Calculated properties

We ran r2SCAN+rVV10 on Ir(111) on Ni2B(112) (CuAl2 structure) and found that its work of separation W_sep is 4.54 J m-2, its work of adhesion (limited to the metal's work of cohesion) is 4.54 J m-2, its contact angle is 56 degrees and its interfacial separation is 1.80 Å.
We ran r2SCAN+rVV10 on a scandium digermanide (010)/dirhodium phosphide (100) stack and found that its work of separation W_sep is 4.97 J m-2, its shortest nearest-neighbour distance across the interface is 2.52 Å and its work function difference (film minus the substrate) is 0.56 eV.
When a beryllium aluminate (100)/BiCuS2(001) stack is calculated with r2SCAN+rVV10, the work of separation W_sep is 0.84 J m-2, the shortest nearest-neighbour distance across the interface is 2.01 Å and the interface dipole potential step ΔV is 0.24 eV.
We ran r2SCAN+rVV10 on an aluminum arsenide (110)/cubic zirconia(110) stack and found that its work of separation W_sep is 1.19 J m-2, its shortest nearest-neighbour distance across the interface is 1.72 Å and its interface dipole potential step ΔV is 2.52 eV.
We ran r2SCAN+rVV10 on a hexagonal cadmium selenide (10-10)/vanadium pentoxide (001) stack and found that its work of separation W_sep is 0.25 J m-2, its shortest nearest-neighbour distance across the interface is 2.36 Å and its interface dipole potential step ΔV is -1.34 eV.
We ran r2SCAN+rVV10 on Pm-3m CsCl(110) on P31c Ge3N4(10-10) and found that its work of separation W_sep is 1.01 J m-2, its shortest nearest-neighbour distance across the interface is 2.23 Å and its interface dipole potential step ΔV is -1.69 eV.
When NiSi(101)/Si(111) interface with B substituted for Si (1.95×10¹⁴ atoms/cm²) is calculated with DFT-HSE06 (remark: the Fermi level reaches a band edge; an idealized interface; the same calculation in r2SCAN failed its lab check), the electron SBH is 1.13 eV and the p-type Schottky barrier height is 0.03 eV.
We ran r2SCAN+rVV10 on a LaRh2(100)/AlGa3N4(010) [wurtzite (11-20)] stack and found that its shortest nearest-neighbour distance across the interface is 2.14 Å and its interface dipole potential step ΔV is -0.63 eV.
When Fm-3m PbTe(110) on P31c Si3N4(10-10) is calculated with r2SCAN+rVV10, the work of separation W_sep is 1.38 J m-2, the shortest nearest-neighbour distance across the interface is 2.23 Å and the interface dipole potential step ΔV is -0.11 eV.
When an yttrium antimonide (100)/monoclinic HZO(001) [ferroelectric hafnia (100)] stack is calculated with r2SCAN+rVV10 (remark: this method failed a lab check: work of separation), the work of separation W_sep is 1.09 J m-2.
We ran r2SCAN with HSE06 band edges on Pt5Ga3 on a CdZnTe2(110) substrate (remark: this method failed its lab check) and found that its ΦBn is 0.57 eV and its ΦBp is 0.90 eV.
When palladium ditelluride on an AlGaN2(0001) substrate is calculated with r2SCAN with HSE06 band edges (remark: this method failed its lab check), the ΦBn is 1.00 eV and the ΦBp is 3.18 eV.
We ran DFT-r2SCAN on gadolinium monosilicide on a germanium(110) substrate and found that its γ_int is -0.34 J m-2.
We ran r2SCAN with hybrid band edges on an amorphous SixZr1−xO2 (x = 0.8)/gallium nitride gate stack (remark: a learned potential made the glass) and found that its valence band offset ΔEv (positive if lower in the insulator) is 2.327 eV.
We ran r2SCAN+rVV10 on aluminum(001) in contact with Sr-terminated strontium hafnate (101) (remark: this method failed its lab check) and found that its work of separation W_sep is 1.07 J m-2, its work of adhesion (limited to the metal's work of cohesion) is 1.07 J m-2 and its contact angle is 96 degrees.
We ran DFT-r2SCAN on crystalline NbOs on amorphous HfO2 with 2 O/nm² between them (remark: a learned potential made the glass; this method failed its lab check) and found that its effective work function is 4.137 eV.
We ran r2SCAN+rVV10 with HSE06 band edges on the copper aluminum ditelluride (103)/silver indium selenide (103) interface, fit 2 (remark: not checked against measurements) and found that its valence band offset ΔEv (positive if lower in the substrate) is 0.46 eV and its conduction band offset ΔEc (positive if lower in the substrate) is 1.69 eV.
We ran r2SCAN with HSE06 band edges on strontium monosilicide on a silicon(111) substrate (remark: this method failed its lab check) and found that its ΦBn is 0.68 eV and its ΦBp is 0.44 eV.
When Cmcm NbB(111) on Cmcm Ta3N5(001) is calculated with r2SCAN+rVV10 (remark: this method failed a lab check: work of separation), the work of separation W_sep is 3.27 J m-2.
We ran r2SCAN+rVV10 on the ruthenium(11-20)/single-layer tin monosulfide contact (remark: the sheet didn't stay whole) and found that its unrelaxed work of separation W_sep is 4.138 J m-2, its interfacial spacing is 1.605 Å, its contact work function is 4.438 eV and its vacuum level shift on adding the 2D layer is -0.301 eV.
We ran DFT-r2SCAN on europium disilicide on a silicon(110) substrate, with interfacial B and found that its γ_int is 1.17 J m-2.
When a tetragonal lead titanate (100)/cubic copper(I) iodide (110) stack is calculated with r2SCAN+rVV10, the work of separation W_sep is 0.37 J m-2, the shortest nearest-neighbour distance across the interface is 2.12 Å and the interface dipole potential step ΔV is -0.79 eV.
We ran r2SCAN with HSE06 band edges on beryllium on an aluminum antimonide (001) substrate (remark: this method failed a lab check: a barrier's change between two contacts on one III–V crystal; this method failed a lab check: a barrier's change between two nitrides or other such compounds on Si or Ge) and found that its ΦBn is 0.99 eV and its ΦBp is 0.58 eV.
When a tantalum pentoxide (100)/barium zinc fluoride (110) stack is calculated with r2SCAN+rVV10, the work of separation W_sep is 1.27 J m-2, the shortest nearest-neighbour distance across the interface is 1.97 Å and the interface dipole potential step ΔV is 0.50 eV.